Computed values

According to r²SCAN+U, NiPdF₄ (P2₁/c) has a largest atomic moment of 1.74 μB, a magnetisation of 0.00 T and a lead of parallel spins over the best other order of -33 meV per magnetic atom. According to r²SCAN, WMn₄B₂ (Cmmm) (remark: the magnetic order is undecided) has a largest atomic moment of 2.40 μB, a magnetisation of 0.00 T, a size of the spin polarisation at Fermi level of 0.00 % and a lead of parallel spins over the best other order of -4 meV per magnetic atom.